crystal; space group; method; result
Bi3As; No. 25; r2SCAN+rVV10; "color coordinate L* 90; CIELAB red-green coordinate a* -2; b* (CIELAB color) 0.00; CIELAB chroma 2"
Bi2FePd3O8; No. 2; r2SCAN+U; "6s orbital population per Bi atom (occupied states) 1.8; occupied Bi 6s band center relative to the Fermi level -9.03 eV; 6p orbital population per Bi atom (occupied states) 1.4; occupied Bi 6p band center relative to the Fermi level -4.17 eV; 3d orbital population per Fe atom (occupied states) 5.7; occupied Fe 3d band center relative to the Fermi level -6.35 eV"
ZrNiRhPt; No. 47; r2SCAN; "N_4d(E_F) of Zr in states/(eV·Zr atom) 0.14; N_3d(E_F) of Ni in states/(eV·Ni atom) 0.78; N_4d(E_F) of Rh in states/(eV·Rh atom) 0.50; N_5d(E_F) of Pt in states/(eV·Pt atom) 0.29"
Ag2CuSbS4; I-42m; r2SCAN; "400–700 nm absorption cross section per volume of a sphere in water in the small-particle limit 6.8 μm²/μm³; 700–1350 nm absorption cross section per volume of a sphere in water in the small-particle limit 7.4 μm²/μm³"
Zr2Cr3Fe; No. 38; r2SCAN; bulk modulus 85 GPa
Sc4PdSnO; Cmcm; r2SCAN; density of states at the Fermi level with spin-orbit coupling 0.45 per eV per atom
La2RhCu3; Pmm2; r2SCAN; "real dielectric function ε_1(633 nm) -2.8; imaginary part of the relative permittivity at 633 nm 22"
NdCrAsO; No. 129; r2SCAN; "C11 135 GPa; C12 63.8 GPa; C13 61.7 GPa; C33 101 GPa; C44 43.2 GPa; C66 57.0 GPa"
Sc2Ni2Sn; No. 71; r2SCAN; "C11 190 GPa; C12 110 GPa; C13 83.8 GPa; C22 173 GPa; C23 82.9 GPa; C33 136 GPa"
Na2TlTiBr6; No. 1; r2SCAN+U+rVV10; barycentre of the filled part of the Br 4p band referenced to the valence band edge E_v -2.38 eV
RhUS3; Pnma; HSE06; calculated E_g 0.3 eV
η-carbide-type Ti4Ir2O; -; r2SCAN; "Ti–O nearest-neighbor distance 2.16 Å; Ti–Ir nearest-neighbor distance 2.57 Å"
Y2CoF8; No. 12; r2SCAN+U; "electron DOS mass m_de 11 m₀; conduction band effective density of states N_c at 300 K 8.7e+20 cm⁻³; energy of the next same-spin conduction band above the lowest conduction band 1.03 eV; exchange splitting between the conduction band minima of the two spin channels 1.54 eV; hole DOS effective mass 22 m₀; effective valence band density of states (300 K) 2.5e+21 cm⁻³"
Ca4AuN2; Cmcm; r2SCAN; formation energy per atom -0.8 eV per atom
I-type YbIr2Si2; -; r2SCAN; "resistivity–mean free path product along the worst axis 18.9 ×10⁻¹⁶ Ω m²; spin polarization P of the electric current 40 %"
LaGaPoO6; P-31c; r2SCAN; "magnitude of the Ga quadrupole coupling constant 3.72 MHz; highest pure quadrupole resonance frequency of gallium 1.86 MHz; electric field gradient (EFG) V_zz at polonium nuclei 6.64 ×10²¹ V/m²; η of the EFG at Po 0.00; electric field gradient (EFG) V_zz at oxygen nuclei 10.4 ×10²¹ V/m²; η of the EFG at O 0.62"